Computed values

Formula  Symmetry  Functional  ⟨q_Bader⟩(Cs) [e]  ⟨q_Bader⟩(Pt) [e]  ⟨q_Bader⟩(O) [e]  ⟨q_Bader⟩(Se) [e]
Cs₅PtO₂Se  P4/mmm  r2SCAN+rVV10  0.77  -0.02  -1.18  -1.48